[RPBE on r2SCAN+rVV10 geometries] a shorted capacitor of polar (Pca21) ZrO2 (001) between Ta(110) electrodes, 8 cation planes thick, bcc Ta strained to fit the film, abrupt single-domain model, polarization counted from cubic fluorite (remark: the same calculation in r2SCAN+rVV10 missed its lab check; includes any change in the interface's bonding): ΔφBn on switching P from pointing toward the electrode to pointing away from it = -0.45 eV
[HSE06-D3(BJ)//r2SCAN+rVV10] β-ZrF4 (100) facet, ligand transfer F* + Ga(NMe2)3 → NMe2* + GaF(NMe2)2, which hands NMe2 to a top Zr atom (originally bonded to 6 F), 1.54 nm² cell (remark: r2SCAN+rVV10 missed its lab check on barriers; a lower path may exist; a more strongly bound state lies off this path): overall barrier including desorption (largest rise from any state to a later one) = 1.66 eV
[r²SCAN] amorphous In-Zn mixed oxide with a molar In-to-Zn ratio of 1:2, Zn atom (bonded to 5 O; 3.79 Å from the defect) at an O vacancy (charge +2; the missing O was bonded to 2 In and 2 Zn; nearest metals Zn at 2.1 Å, Zn at 2.3 Å, In at 2.4 Å, In at 2.4 Å and Zn at 2.8 Å) (remark: such values missed their lab check; a learned potential made the glass; includes a lasting rearrangement of the glass): ⁶⁷Zn quadrupole coupling C_Q (eQV_zz/h) = 17.7 MHz, quadrupolar asymmetry parameter ηQ = 0.61
[LAK on r2SCAN geometries] amorphous indium gallium zinc oxide with an atomic ratio of In:Ga:Zn = 2:3:1, O atom (bonded to 1 In and 2 Ga at 1.82 to 2.32 Å), defect-free, quenched sample 5 (remark: such values missed their lab check; a learned potential made the glass): NQCC C_Q for ¹⁷O = 5.29 MHz
[DD-RSH-CAM] alpha-germanium, substitutional lithium dopant: nearest-neighbour Li–Ge distance, charge state -1 = 2.31 Å, Li dopant offset from the lattice site at q = -1 = 0.34 Å, nearest-neighbour Li–Ge distance, charge state -2 = 2.31 Å, Li dopant offset from the lattice site at q = -2 = 0.36 Å, nearest-neighbour Li–Ge distance, charge state -3 = 2.25 Å, Li dopant offset from the lattice site at q = -3 = 0.33 Å
[HSE06+D3(BJ)] V_S near the h-BN/1L-MoS2 interface, 1.5 Å into the monolayer MoS2 from interface 1 (remark: one site in one model; the defect moves or rebonds away from this site; includes a wider rearrangement of the stack; this method missed its lab check): energy separation from the monolayer MoS2 VBM up to the (+1/0) transition level = 0.07 eV
[HSE06] wurtzite ZnO (P63mc), Ag on Zn's site, in its lowest form at each charge (remark: a doubtful electronic state; not checked against measurements): ΔE^f (q = 0, hydrostatic, ΔV/V0 = -1.5%) = 97 meV, ΔE^f (q = 0, hydrostatic, ΔV/V0 = +1.5%) = -95 meV, change in defect formation energy at +2% biaxial strain in the (001) plane for charge state 0 = -230 meV, strain-induced shift in formation energy for the lowest-energy defect orientation, uniaxial stress along [100], -1% strain, q = 0 = 22 meV
[PBEsol ΔSCF on r2SCAN+rVV10 geometries] adsorbate-free W (110) facet, C atom (in C6H14N; bonded to H, N and 2 C; one of 2 alike) of the adsorbed product of the step SiH3(NiPr2) → SiH3* + NiPr2*, coverage 0.88 per nm² (remark: not checked against measurements; the product may have lower forms): core-level C 1s binding-energy shift (relative to C bonded to H, N and 2 C in gaseous SiH3(NiPr2), after adding the adsorbate-free surface's work function) = -0.96 eV